Crystal  Space group  System  Functional  Remark  Result
alpha-Al2O3  -  C–Zr defect pair (C_Al–Zr_Al)  HSE  C_Al–Zr_Al(0) has rearranged away from the named sites  pair binding energy for C_Al^- + Zr_Al^+ -> (C_Al–Zr_Al)^0 (energy cost of separating the pair) 2.03 eV
CuAu-ordered GaAlN2  P-4m2  N on Ga's site  DD-RSH-CAM  -  trap level Et − Ev (2+/+) 1.54 eV; trap depth Ec − Et (2+/+) 3.26 eV; trap level Et − Ev (+/0) 2.64 eV; trap depth Ec − Et (+/0) 2.16 eV; trap level Et − Ev (0/-) 2.84 eV; trap depth Ec − Et (0/-) 1.95 eV
Ba2SnTe5(011)  Pnma  top layer 0.5 Te (out of 2 Te), then Ba, 1.5 Te (out of 2 Te) and Te  r2SCAN+rVV10  -  work function φ 3.86 eV
M-type GdTaO4  -  migration of the O vacancy, ion charge: -2, path: the easiest  HSE06 on a learned potential's paths  -  migration barrier 0.66 eV
BaZnO2  P3121  -  r²SCAN  -  ΔEf -2.26 eV per atom
Cu3PSe2S2  Pmn21  interstitial H  DD-RSH-CAM  -  trap level Et − Ev (+/-) 1.00 eV; trap depth Ec − Et (+/-) 0.76 eV
Ti6NbZn5  Cmmm  (010) surface, ending in Ti2Zn2 over Ti2NbZn  r²SCAN  -  surface formation energy 1.76 J/m2
La4C2S  R-3m  -  r2SCAN+rVV10  -  atomic volume 25.8 Å^3/atom
Cs2NaMnF6  C2/m  (001) surface, ending in half a plane of Na over Cs, from the bulk band edges  HSE  -  valence band maximum below the vacuum level 5.50 eV
monoclinic ZrO2  P21/c  Ga–Nb defect pair (Ga_Zr–Nb_Zr)  HSE  the host may rearrange around Ga_Zr–Nb_Zr(+2)  trap level Et − Ev (2+/+) 0.37 eV; trap depth Ec − Et (2+/+) 4.84 eV
Ag5BiO4(010)  P21/c  top layer a half-occupied layer of Ag, then O, from the bulk band edges  r²SCAN  -  electron affinity (EA) 3.02 eV
Dy2ZnS4  Pnma  Sm dopant on a Dy site (Sm_Dy), 4c site (0.23, 0.25, 0.49), most favorable growth conditions for this defect  r2SCAN with HSE06 band edges  -  defect formation energy of the +2 charge state for EF at the valence band edge 0.46 eV; defect formation energy of the 0 charge state for EF at the valence band edge 0.13 eV
Y3IrO6  R-3  Zr on Y's site, in the growth that favours it most  r2SCAN with HSE06 band edges  further charges may be stable  defect formation energy of the +1 charge state for EF at the valence band edge 0.18 eV
Mg2ZnTe3  Cc  (101) surface, ending in Mg2ZnTe3 over Mg2ZnTe3, from the bulk band edges  r2SCAN+rVV10  -  electron affinity (EA) 3.26 eV
K2MgCl4(101)  I4/mmm  top layer a half-occupied layer of Cl, then K  r2SCAN+rVV10  -  surface formation energy 0.34 J/m2
InGaZnO4  P2/m  Sn–F defect pair (Sn_Ga–F_i), alloy with ordered site occupancy  HSE  shallow levels aren't counted  highest stable q 1 e; lowest stable charge state 0 e
La2N2Se(001)  C2/c  top layer N, then La, from the bulk band edges  r²SCAN  -  electron affinity (EA) 2.93 eV
BaMg2Ti2O7(110)  Imm2  top layer a half-occupied layer of O, then Ba and, on the other side, top layer a half-occupied layer of O, then MgO  r²SCAN  -  avg. surface energy γs 1.05 J/m2; isotropic part of the mean tensile surface stress 2.2 N/m
γ-SeO2(010)  -  top layer a half-occupied layer of O, then Se (out of SeO), O (out of SeO), O, a half-occupied layer of O and Se  r2SCAN+rVV10  -  surface relaxation Δz of the outer O atoms (relative to the slab center, outward positive) 0.17 Å
MgGa2(0001)  P63/mmc  top layer Mg, then Ga  r²SCAN  -  work function φ 3.41 eV
α-quartz SiO2  -  S–Cu defect pair (S_O–Cu_i)  r²SCAN  -  pair binding energy for S_O^0 + Cu_i^+ -> (S_O–Cu_i)^+ (energy cost of separating the pair) 0.50 eV
SrCaN  R3m  -  r2SCAN+rVV10  -  layer strain upon isolation from the bulk 0.4 %; stacking period per layer in the parent crystal 6.68 Å; shortest interlayer contact 4.59 Å
kesterite Cu2ZnGeS4  I-4  Sb dopant on a Ge site (Sb_Ge), optimal growth conditions for forming the defect  r2SCAN with HSE06 band edges  -  defect formation energy of the +1 charge state for EF at the valence band edge 0.43 eV; defect formation energy of the 0 charge state for EF at the valence band edge 1.28 eV; defect formation energy of the -1 charge state for EF at the valence band edge 2.66 eV
Zn3Ta2O8  C2/c  tantalum–zinc anti-site defect pair, charge: 0  r²SCAN  ends as another defect, in which an exchanged atom lies far from the site that it was given  formation energy of a pair of neighbouring anti-site defects 2.39 eV
RbLaSiS4  Pnma  neutral Si monovacancy (V_Si), silicon chemical potential at its upper limit  r2SCAN+rVV10  -  formation energy E_f 4.58 eV
beta-FeSO4(100)  -  top layer O, then S and 3 O, from the bulk band edges  r2SCAN+U  -  electron affinity (EA) 4.92 eV
Cs2LiAl3F12  R-3m  interstitial F  r2SCAN with HSE06 band edges  -  trap level Et − Ev (+/0) 1.72 eV; trap depth Ec − Et (+/0) 7.89 eV; trap level Et − Ev (0/-) 2.86 eV; trap depth Ec − Et (0/-) 6.76 eV
wurtzite GaN  P63mc  La on Ga's site  DD-RSH-CAM  -  trap level Et − Ev (+/0) 0.60 eV; trap depth Ec − Et (+/0) 3.03 eV
zincblende BN  -  Si dopant on a N site (Si_N)  DD-RSH-CAM  -  emission bandwidth at 300 K for electron capture by a center of charge 0 0.74 eV
ScSbTe3  Pnma  Te monovacancy (V_Te), direct coordinates 0.29 0.25 0.21, Wyckoff symbol 4c  r2SCAN+rVV10 with HSE06 band edges  further charges may be stable  trap level Et − Ev (2+/0) 0.19 eV; trap depth Ec − Et (2+/0) 0.96 eV; trap level Et − Ev (0/-) 0.55 eV; trap depth Ec − Et (0/-) 0.61 eV; trap level Et − Ev (-/2-) 0.82 eV; trap depth Ec − Et (-/2-) 0.34 eV
Ta2V0.25Co0.75O6  P42/mnm  statistically disordered mixed crystal  r2SCAN+U  -  average sphere-integrated spin moment magnitude per Co atom 2.62 μ_B; average sphere-integrated spin moment magnitude per V atom 2.14 μ_B
CaAlGa3O7  C2/c  statistically disordered mixed crystal  r²SCAN  -  mixing enthalpy 2.5 meV/atom; interaction parameter Ω 0.040 eV per shared site; density 4.06 g/cm3; departure of the cell volume from Vegard's law (positive if larger) 0.0 %